We ran ωB97M-V/SMD//B3LYP-D4 with no outer waters on the aqueous conversion of [Cd(C2H7NO)2(H2O)2]²⁺ (distorted octahedral, singlet, ligand bound by 2 alcohol OH and 2 amine N, protonated at coordinated alcohol O ×2) to [Cd(C2H7NO)2(H2O)]²⁺ (square pyramidal, singlet, ligand bound by 2 alcohol OH and 2 amine N, protonated at coordinated alcohol O ×2) (balanced by liquid water; ligand, in any protonation state: ethanolamine) (remark: not checked against measurements) and found that its standard ΔG at 25 °C is 5.7 kJ mol⁻¹.
We ran r2SCAN on HfB2 (space group No. 191) (AlB2-type crystal, [1-100] shear loading on (0001), cell otherwise free to relax) (remark: not checked against measurements; in r2SCAN an instability sets in before the peak) and found that its engineering shear strain γ at the ideal shear strength is 28 %.
When a C atom (in CHO2; bonded to H and 2 O) of reacted HCOOH (split into CHO2 (on La) and H (on O)) on hydroxylated hexagonal La2O3(0001) (10.0 OH/nm²) (0.83 nm⁻² coverage) is calculated with HSE06 ΔSCF on r²SCAN+rVV10 geometries (remark: not checked against measurements; one of several forms of this termination; the surface is metastable, as it has a lower form; other products may be lower; a little less sure, as it converged slowly), the C 1s binding energy shift vs. gaseous HCOOH (reference C bonded to H and 2 O) is -3.75 eV.
When ferroelectric orthorhombic HfO2 (space group Pca21) with 3.12% of the anion sites occupied by N and 3.12% by H (stress-free Hf32O60N2H2 supercell, uniform ferroelectric switching through the tetragonal phase) is calculated with r²SCAN+rVV10 (remark: this method missed its lab check; real films switch at far lower fields), the Ec (intrinsic, max. path slope, forward) is 18.5 MV/cm and the intrinsic coercive field for backward switching, from the steepest slope of the energy path is 14.7 MV/cm.
We ran rev-vdW-DF2//r²SCAN+rVV10 on the reaction HBr(g) → Br(surface) + 1/2 H2(g) on initially bare InP(110), after adsorbing 16.3 Br per nm² (1.47 nm² cell) (remark: r2SCAN+rVV10 missed its lab check on metals; a lower structure may exist; a rebuilt layer, which a real surface needn't reach) and found that its average reaction energy from zero to this coverage is -0.72 eV.
We ran HSE06 on Sc on Al's site next to Si on Al's site in wurtzite AlN (space group P63mc) (charge 0, spin 1/2, about C1 symmetry, nucleus: Al with 4 N at 1.87 to 1.94 Å, 2.97 Å from the atom with the most spin) (remark: the isotropic part lacks core polarization) and found that its ²⁷Al isotropic hyperfine coupling constant is 0.25 MHz and its b(²⁷Al) = (A∥ − A_iso)/2 is 6.54 MHz.
We ran ωB97M-V/SMD//B3LYP-D4 on aqueous-phase scission of the niobium–oxygen bond in NbO(OH)2-ONbO(OH)2 (a molecular model for Nb2O5) by the HF2⁻ ion (3 extra explicit H2O, [etchant] = 1 M, incoming ligand coordinates to the metal first) (remark: this method missed its lab check; no saddle was found, so a constrained structure stands in for it; includes the metal's uptake of water; the metal may hold too few waters; forms with a further bridge, which can be much lower, were left out) and found that its electronic energy of the third transition state (Nb–O bond breaking) with respect to the separated reactants is -134.3 kJ mol⁻¹.
We ran HSE06 + one-dimensional multiphonon theory on the Sb-Te pair (Sb_Si–Te_Si) in c-Si (total magnetization (μB): 0 for q = +3, 1 for q = +2) (remark: the pair isn't bound at some charges; depends on where the coupling is taken; such values missed their lab check badly, and real capture can be far faster) and found that its hole trapping cross-section at room temperature, direct multiphonon mechanism, trap charge +2 before capture is 2e-20 cm², its hole trapping cross-section at 150 K, direct multiphonon mechanism, trap charge +2 before capture is 2e-21 cm², its hole trapping cross-section at 450 K, direct multiphonon mechanism, trap charge +2 before capture is 4.8e-20 cm², its hole capture coefficient Cp at room temperature by direct multiphonon capture, initial charge state +2 is 3.1e-13 cm³/s and its apparent activation energy Eσ for hole capture at charge +2, from the cross-section near 300 K is 0.07 eV.
When polar o-HfO2 with 6.25% of the cations replaced by Mg and 3.12% of the O sites left vacant as compensation ((111) layer biaxially strained by 0%, one Hf30Mg2O62 quasirandom cell, no configurational averaging) is calculated with r²SCAN+rVV10, the Bader charge of Hf (average) is 2.73 e.
When a Zn atom (with a share of the trapped electrons; neighbours O at 1.90, 1.93, 1.96 and 2.20 Å; nearest metal Zn at 2.92 Å; 2.23 Å from the defect) at an O vacancy (charge 0; the missing O was bonded to 2 In and 2 Zn; nearest metals Zn at 2.1 Å, Zn at 2.2 Å, In at 2.3 Å, In at 2.6 Å and Zn at 3.3 Å) in amorphous indium zinc oxide with an atomic In:Zn ratio of 1:2 is calculated with LAK ΔSCF on r²SCAN geometries (remark: not checked against measurements; a learned potential made the glass), the core-electron binding energy shift ΔCEBE of Zn 2p from the Zn mean in the defect-free film is 0.03 eV.
When a reaction intermediate for the protolytic cleavage Ta(OH)3Cl2 + H2O → Ta(OH)4Cl + HCl (gas phase) (singlet, whose only reacting bonds are the old H-O and the new Ta-O, off the path) is calculated with ωB97X-D3(BJ), the r_H–Cl (bond formed during the reaction) is 1.81 angstrom and the H-Cl Mayer bond order (bond formed by the reaction) is 0.32.
We ran r2SCAN on an excess Ca atom in non-crystalline TiO2 (charge state q = +2, arithmetic mean over cells) (remark: a learned potential made the glass) and found that its Bader charge of Ca at the highest-energy point of the migration path is 1.59 e, its net spin moment at the transition state of migration is 0.0 μ_B, its nearest-neighbour distance of Ca at the migration saddle point is 2.14 angstrom and its strain energy of the glass at the transition state of migration is 3.56 eV.
When migration of the C interstitial in RuO2 (space group No. 136) (slowest diffusion direction, parallel to the (001) plane) is calculated with r²SCAN + harmonic transition-state theory (remark: not checked against measurements; run without spin, though r2SCAN would give the crystal moments; one hop wasn't confirmed by a DFT saddle, so a barrier may be higher; most of the impurity would be trapped at vacancies, so a measured diffusivity would be lower), the log10 diffusivity (m²/s, T = 100 °C) is -24.9, the log10 diffusivity (m²/s, T = 400 °C) is -16.6, the log10 diffusivity (m²/s, T = 800 °C) is -12.9, the Arrhenius activation energy Ea of diffusion at 400 °C is 1.35 eV and the base-10 logarithm of the Arrhenius prefactor for diffusion in m²/s at 400 °C is -6.5.
When Al-O bond breaking by HF(aq) plus H3O⁺(aq) in Al2O3 modeled as an AlCl2(H2O)-OAl(OH)2(H2O) cluster (with 3 extra waters treated explicitly, 1 mol L⁻¹ preassembled etchant, metal first coordinates the incoming group) is calculated with r²SCAN-D4/SMD//B3LYP-D4 (remark: this method missed its lab check; includes the metal's uptake of water; the metal may hold too few waters; forms with a further bridge, which can be much lower, were left out), the free energy of the pre-reaction complex with respect to the isolated reactants at 25 °C is -77.8 kJ mol⁻¹, the activation free energy ΔG‡ from the isolated reactants to TS1 at 25 °C (H transfer with formation of the Al-F bond) is -47.6 kJ mol⁻¹, the Gibbs free energy of the intermediate (bond intact, new non-water ligand on the metal) relative to the separated reactants at 25 °C is -103.0 kJ mol⁻¹, the free energy of the second transition state (Al–O bond breaking) relative to the isolated reactants at 25 °C is -61.0 kJ mol⁻¹ and the Gibbs energy ΔG of the post-reactive complex relative to the reactants at infinite separation (25 °C) is -71.6 kJ mol⁻¹.
When the dissociation of adsorbed N2H4 to adsorbed NH2NH and H on Ir(111) with 3.1 preadsorbed acetylacetonate ligands per nm² (1.61 nm² cell, acac: acetylacetonate) is calculated with r²SCAN+rVV10//rev-vdW-DF2 (remark: the same calculation in rev-vdW-DF2 missed its lab check on clean surfaces' barriers; the layer rearranges into a higher form than its reference, and a lower one may exist; the layer has a lower arrangement that the search missed; the barrier may be too high, as the path starts above the reactants' lowest state; the search may have missed a lower arrangement of the layer), the Ea from the adsorbed reactant is 0.96 eV.
We ran r²SCAN with HSE06 band edges on H on As's site in luzonite Ga3AlAs4 (space group P-43m) (an ordered alloy) and found that its 0–0 transition energy for electron capture starting from charge state +2 is 0.84 eV, its reorganisation energy λ for electron capture by a centre of charge +2 is 0.47 eV, its mean phonon energy ħω for electron capture at q = +2 is 19 meV, its lower bound on the electron–phonon coupling strength (Huang–Rhys S) for electron capture at defect charge +2 is 25.4 and its classical barrier for nonradiative electron capture in the +2 charge state is 0.07 eV.
We ran BEEF-vdW on rev-vdW-DF2 geometries on an ordered monolayer of the phosphonic acid C6H7O3P (R-PO(OH)2 → RPO3H* + ½ H2, R = phenyl) on bare WC(0001), ending in W (4.55 molecules per nm², 2 per cell) (remark: not checked against measurements) and found that its per-molecule reaction energy ΔEr (from the uncoated surface and gaseous reactant, ΔEr < 0 favorable) is -2.69 eV and its work function of the bare surface is 5.11 eV.
When Cr migration by the vacancy mechanism in V2AlC (space group P63/mmc) (on Al's site, paired with a vacancy of Al) is calculated with RPBE on r²SCAN geometries, the μ(Cr) at the transition state is 2.60 μ_B.
When the reaction NH3* + I* → NH2* + HI* on Si-terminated HfSi(210) (axes b < c < a) is calculated with harmonic transition-state theory on optB88-vdW//rev-vdW-DF2 (remark: the same calculation in rev-vdW-DF2 missed its lab check on barriers), the log10 of the reverse rate constant in s⁻¹ at 300 °C, per site at unit coverages is 12.5.
We ran r2SCAN on antipolar orthorhombic (Pbca) HfO2 with Gd on 6.25% of the cation sites and compensating vacancies on 1.56% of the O sites (clamped to the polar phase's (001) plane at -3% biaxial strain, in its own lowest orientation, one quasi-random Hf30Gd2O63 cell) (remark: not checked against measurements) and found that its smallest of the three pseudocubic lattice parameters is 4.898 angstrom, its intermediate axis length of the pseudocubic unit cell is 5.109 angstrom and its maximum pseudocubic lattice parameter is 5.304 angstrom.
We ran r²SCAN+rVV10 on one NH3 molecule in Si44O66 model of amorphous SiOₓ with x = 1.5 (at one cell's bottleneck, in a ring of 7 Si and 5 O atoms, centred 1.57 Å from the nearest atom of the undisturbed glass, closest contact H to O 1.80 Å) (remark: the glass is a bond-switching model; for the intact gas, which may also react with the glass; a lower path may be missing) and found that its hop distance over the barrier is 4.1 angstrom, its maximum host-atom displacement between the endpoints of the migration step is 0.5 angstrom, its activation energy for that single hop out of the shallower well (coarser computational settings) is 0.81 eV and its single-jump Ea from the more stable side (coarser settings) is 0.90 eV.
We ran r²SCAN+rVV10 on the band of the symmetric P-H stretch of PH2 bonded to Ge (one mode per cell) at the reacting site after the step PH3(g) → PH2* + H* (at the two atoms of one dimer (bare Ge and bare Ge)) on (2×1) reconstruction of clean Ge(001) (supercell cross-section 2.6 nm²) (remark: the product may have lower forms) and found that its ω_harm is 2347 cm-1, its anharmonic frequency (Morse estimate) is 2255 cm-1 and its ω_harm (D in place of H) is 1684 cm-1.
When an O atom (bonded to 2 Ga and 1 Zn; 3.43 Å from the defect) at an O vacancy (charge +2; the missing O was bonded to 3 Ga; nearest metals Ga at 2.3 Å, Ga at 2.3 Å, Ga at 2.9 Å, Ga at 3.0 Å and Zn at 3.3 Å) in amorphous gallium zinc oxide with an atomic Ga:Zn ratio of 5:1 is calculated with HSE06 on r²SCAN geometries (remark: such values missed their lab check; a learned potential made the glass; includes a lasting rearrangement of the glass), the ¹⁷O quadrupole coupling C_Q (eQV_zz/h) is 6.16 MHz.
When 2H-MoSe2 (P63/mmc) with Fe on 4.17% of the Mo sites (6.7×10²⁰ cm⁻³) (bulk layered crystal, periodic array of neutral dopants, at the undoped r2SCAN+rVV10 lattice, site symmetry mm2) is calculated with r²SCAN+rVV10 (remark: not checked against measurements; another form is close in energy, and other methods may prefer it), the mean nearest-neighbour distance of iron is 2.423 angstrom, the min. NN distance of Fe is 2.412 angstrom, the largest distance from Fe to a nearest neighbor is 2.444 angstrom, the displacement Δr of Fe relative to the host lattice site is 0.12 angstrom, the magnetic moment per impurity atom is 2 μ_B and the average distance from the original host atom to its nearest neighbors before substitution is 2.530 angstrom.
We ran LAK on r²SCAN geometries on MgZnO2 (Pmc21) with Nb on 3.12% of the Mg sites (6.6×10²⁰ cm⁻³) (ordered alloy, periodic array of neutral dopants, at the undoped r2SCAN lattice, no spin-orbit coupling) (remark: not checked against measurements) and found that its average energy of the spin-minority Nb d-derived level within the conduction band, referenced to the valence-band maximum is 5.64 eV, its bottom of the minority-spin Nb d level in the conduction band above the valence band edge is 5.36 eV, its upper band edge of the Nb d level (minority spin) in the CB above the VB edge is 6.03 eV, its electron occupancy of the spin-down (minority) Nb d level in the conduction band is 0.0 % and its minority-spin Nb d conduction-band level weight on Nb is 57 %.
When In2O3 (Ia-3) with Br on 2.08% of the O sites (9.5×10²⁰ cm⁻³) (periodic array of neutral dopants, at the undoped r2SCAN lattice, no spin-orbit coupling) is calculated with r2SCAN (remark: not checked against measurements), the calculated average energy of the dopant-induced band in the gap above Ev is 0.10 eV, the calculated onset of the in-gap impurity band (VBM set to zero) is 0.07 eV, the calculated E_max(in-gap impurity band) − Ev is 0.13 eV, the proportion of in-gap impurity band states occupied by electrons is 100 %, the dopant (Br) contribution to the in-gap defect band is 10 % and the weight of the in-gap impurity band on the neighbors of Br is 2 %.
When a silicon dangling bond back-bonded to three N atoms with an O atom added, near the interface of Si3N4 on the polar faces of Al0.25Ga0.75N (1.0 Å inside the a-Si3N4 layer, measured from interface 2 with the N-face (000-1) of Al0.25Ga0.75N) is calculated with HISS (remark: one site in one model; a lower structure may be missing; the passivant also bonds to other atoms; its rebonding leaves an atom further out short of a bond; the same calculation in HSE06 missed its lab check), the Et − Ev (+1/-1), Al0.25Ga0.75N is 2.53 eV.
When a Ga atom (bonded to 4 O; 3.26 Å from the defect) at an O vacancy holding one H (charge -1; as H on metal; the missing O was bonded to 1 In and 2 Ga; nearest metals In at 1.8 Å, Ga at 2.0 Å, Ga at 2.2 Å, Ga at 3.3 Å and Ga at 3.5 Å) in amorphous indium gallium oxide with an atomic In:Ga ratio of 1:5 is calculated with r2SCAN (remark: not checked against measurements; a learned potential made the glass; metals trap two of the electrons, and in HSE06 such forms are almost never as stable as charge +1; without the cell's charged background, about 0.2 eV higher per unit of positive charge; with the core hole its sign may differ), the initial-state Ga 1s binding energy relative to the average for gallium in the defect-free film is 0.17 eV and the initial-state Ga 1s core-level binding energy shift relative to the same atom in the defect-free structure is 0.07 eV.
We ran r²SCAN + harmonic transition-state theory on migration of the F interstitial in ZrC (space group No. 225) (ground state F on a C site with the C atom pushed out, 1 bar F2, dilute limit, no compound formation) (remark: not checked against measurements; reaching this path from the most stable site may cost more; beyond the dilute limit, so only a formal value) and found that its common logarithm of the permeability coefficient in atoms per metre per second at 100 °C is -13.6, its common logarithm of the permeability coefficient in atoms per metre per second at 400 °C is 0.6 and its common logarithm of the permeability coefficient in atoms per metre per second at 800 °C is 7.2.
When the band of the twist of NH2 bonded to N and Ru (mixed with the bend of NH bonded to N and Ru; rock of NH2 bonded to N and Ru; one mode per cell) at the reacting site after the step O-Ru(EtCp)* + N2H4 → O-Ru(NHNH2)* + EtCpH (earlier: Ru(EtCp)(dmpd) binds at O-H and loses dmpd as Hdmpd; dmpd = 2,4-dimethylpentadienyl) on α-cristobalite SiO2(101) with 4.9 single silanols per nm² (1.6 nm² cell) is calculated with r²SCAN+rVV10 (remark: such values missed their lab check in r2SCAN+rVV10; the product may have lower forms), the ω_harm is 1124 cm-1 and the ω_harm (D in place of H) is 821 cm-1.
When an N atom (bonded to 4 Ga at 1.86 to 2.01 Å; 3.2 Å from the defect's centre; 6.0 Å into the GaN from the interface at the N face (000-1) of GaN) at an N vacancy (charge +3; 6.0 Å into the GaN from the interface at the N face (000-1) of GaN) in a stack of polar-oriented GaN with Si3N4 overlayers is calculated with r²SCAN ΔSCF on HSE06 geometries (remark: atoms' shifts narrowly missed their lab check; one small model of the interface; a final state kept from drawing electrons into an empty level), the N 1s core-level shift relative to the mean binding energy inside defect-free GaN is 1.14 eV.
We ran PBEsol ΔSCF on r²SCAN geometries on a vacancy of N in Si2N2O (space group Cmc21) (charge +3, atom: N with 4 Si at 1.79 to 2.04 Å, 4.5 Å from the defect) (remark: such values missed their lab check; metastable, as the same atoms form a lower defect; a lower, rearranged state exists) and found that its N 1s BE shift vs. pristine crystal is 2.58 eV.